DFT results

the reaction AlO* → Al* + O* on Mo(110) by rev-vdW-DF2 (remark: this method missed its lab check; the saddle has no imaginary mode on a rigid slab) -> E_TS − E_IS, with the adsorbed reactant as initial state 0.18 eV
carbon-depositing step CNH* → NH* + C* on the (101̄1) face of ruthenium by RPBE//rev-vdW-DF2 -> E_TS − E_IS, with the adsorbed reactant as initial state 0.91 eV